DFT results

rev-vdW-DF2 predicts that CH3CH(CH3)NCH2 on the Al-terminated (100) surface of NiAl has a change in zero-point energy upon adsorption of 0.02 eV, a net atoms-in-molecules (AIM) charge of the adsorbate of -1.61 e, a work-function difference between the surface with and without the adsorbate, one adsorbate per 1.0 nm² of -0.52 eV and a highest harmonic wavenumber of the adsorbate of 3013 1/cm. rev-vdW-DF2 predicts that AlH(CH3)F adsorbed on the Al/Ru-terminated RuAl(110) surface (remark: some starts fell apart, so it may be short-lived) has a change in zero-point energy upon adsorption of 0.02 eV, a net atoms-in-molecules (AIM) charge of the adsorbate of 0.09 e, a work-function difference between the surface with and without the adsorbate, one adsorbate per 1.01 nm² of 0.02 eV and a highest harmonic wavenumber of the adsorbate of 3017 1/cm. rev-vdW-DF2 predicts that SiFI3 adsorbed on the Si-terminated HfSi(210) surface (b < c < a) (remark: an adsorbate has partly split; some starts fell apart, so it may be short-lived) has a change in zero-point energy upon adsorption of -0.02 eV, a net atoms-in-molecules (AIM) charge of the adsorbate of -0.97 e, a work-function difference between the surface with and without the adsorbate, one adsorbate per 1.07 nm² of 0.73 eV and a highest harmonic wavenumber of the adsorbate of 774 1/cm. rev-vdW-DF2 gives Al(C2H5)2Cl on the Al-terminated (10-11) surface of Ni2Al3 a change in zero-point energy upon adsorption of -0.02 eV, a net atoms-in-molecules (AIM) charge of the adsorbate of -0.41 e, a work-function difference between the surface with and without the adsorbate, one adsorbate per 1.21 nm² of 0.28 eV and a highest harmonic wavenumber of the adsorbate of 2974 1/cm. rev-vdW-DF2 predicts that cod adsorbed on Al/Cu-terminated θ-CuAl2(101) (cod: 1,5-cyclooctadiene) has a change in zero-point energy upon adsorption of 0.01 eV, a net atoms-in-molecules (AIM) charge of the adsorbate of -0.05 e, a work-function difference between the surface with and without the adsorbate, one adsorbate per 1.41 nm² of -0.56 eV and a highest harmonic wavenumber of the adsorbate of 3031 1/cm. rev-vdW-DF2 gives CO2(ads) on Rh(100) a change in zero-point energy upon adsorption of -0.02 eV, a net atoms-in-molecules (AIM) charge of the adsorbate of -0.77 e, a work-function difference between the surface with and without the adsorbate, one adsorbate per 1.16 nm² of 0.30 eV and a highest harmonic wavenumber of the adsorbate of 1382 1/cm.